{"compound": "CaBiO2I", "space_group": "Cmcm", "system": "N substituting for O, 1 in 12", "method": "r2SCAN+D3(BJ)-ATM", "total spin moment m_s of the cell [μB]": 1, "max. atomic spin moment m_s [μB]": 0.681}
{"compound": "Cs2 H1 Sb1 Sn1", "space_group": "P1̄", "system": "neutral Cu in an interstitial position (Cuᵢ), 30-atom simulation cell", "method": "LDA", "total spin moment m_s of the cell [μB]": 1, "max. atomic spin moment m_s [μB]": 0.507}
{"compound": "palmierite-type Ba₃Nb₂O₈", "system": "Br on the O site (Br_O) (2-fold site), 1 in every 16 substituted", "method": "vdW-DF-cx", "total spin moment m_s of the cell [μB]": 1.002, "max. atomic spin moment m_s [μB]": 0.643}
{"compound": "O2 Si1", "space_group": "Im3̄m", "system": "Ag on the Si site (Ag_Si), 1 in every 8 substituted", "method": "PBEsol", "total spin moment m_s of the cell [μB]": 1, "max. atomic spin moment m_s [μB]": 0.330}
{"compound": "As2 Cs1 K1 P1", "space_group": "Fmmm", "system": "Pb on the As site (Pb_As), 1 in every 12 substituted", "method": "r2SCAN+rVV10", "total spin moment m_s of the cell [μB]": 1, "max. atomic spin moment m_s [μB]": 0.126}
{"compound": "Li2 O1", "space_group": "Fm3̄m", "system": "Se on the Li site (Se_Li), 1 in every 16 substituted", "method": "r2SCAN", "total spin moment m_s of the cell [μB]": 1, "max. atomic spin moment m_s [μB]": 0.258}
{"compound": "Al2 Ba1 O8 Ti2", "space_group": "P3̄", "system": "Si on the Al site (Si_Al), 1 in every 4 substituted", "method": "r2SCAN+rVV10", "total spin moment m_s of the cell [μB]": 1, "max. atomic spin moment m_s [μB]": 0.571}
{"compound": "Ag1 Cl2 Li1", "space_group": "P4̄m2", "system": "Te on the Cl site (Te_Cl), 1 in every 16 substituted", "method": "PBEsol", "total spin moment m_s of the cell [μB]": 1, "max. atomic spin moment m_s [μB]": 0.266}
{"compound": "TaN", "space_group": "P-62m", "system": "Cr substituting for Ta (6-fold site), 11.1% Cr", "method": "HSE06", "remark": "doubtful: the cells may differ in a second way, such as a distortion that only some of them made, so their differences needn't come from the stated change", "total spin moment m_s of the cell [μB]": 2.101, "max. atomic spin moment m_s [μB]": 2.357}
{"compound": "As1 Ga2 In1 N2", "space_group": "P3m1", "system": "neutral Ga vacancy defect (Vac_Ga) (next to 4 As), 48-atom simulation cell", "method": "HSE06", "remark": "doubtful", "total spin moment m_s of the cell [μB]": 0.000, "max. atomic spin moment m_s [μB]": 0.000}
{"compound": "δ-SrSiO₃", "system": "Cr on the Si site (Cr_Si) (site 3 of 3), 1 in every 6 substituted", "method": "r2SCAN+rVV10", "total spin moment m_s of the cell [μB]": 2, "max. atomic spin moment m_s [μB]": 1.549}
{"compound": "Li3 O4 Ta1", "space_group": "P2/c", "system": "Pt on the Li site (Pt_Li) (site 3 of 3), 1 in every 12 substituted", "method": "SCAN+rVV10", "total spin moment m_s of the cell [μB]": 1, "max. atomic spin moment m_s [μB]": 0.604}
{"compound": "CoSeBr", "space_group": "P-1", "system": "Bi substituting for Se, 1 in 12", "method": "LDA", "remark": "doubtful: the moment doesn't fit the electron count, so bands are partly filled on this k-mesh", "total spin moment m_s of the cell [μB]": 0.857, "max. atomic spin moment m_s [μB]": 0.257}
{"compound": "C1 Cr1 N5 Nb5", "space_group": "Pm", "system": "Hf on the Nb site (Hf_Nb) (site 2 of 5), 1 in every 10 substituted", "method": "r2SCAN", "remark": "not the ground state; doubtful", "total spin moment m_s of the cell [μB]": 5.859}
{"compound": "ordered Ba₀.₅Sr₀.₅AgP", "space_group": "P3̄m1", "system": "Ge on the P site (Ge_P), 1 in every 8 substituted", "method": "r2SCAN", "remark": "doubtful: the moment doesn't fit the electron count, so bands are partly filled on this k-mesh", "total spin moment m_s of the cell [μB]": 0.537, "max. atomic spin moment m_s [μB]": 0.095}
{"compound": "Ni1 O6 Os1 Tl2", "space_group": "Fm3̄m", "system": "In on the Ni site (In_Ni), 1 in every 4 substituted", "method": "SCAN+rVV10", "remark": "not the ground state", "total spin moment m_s of the cell [μB]": 6.98, "max. atomic spin moment m_s [μB]": 1.746}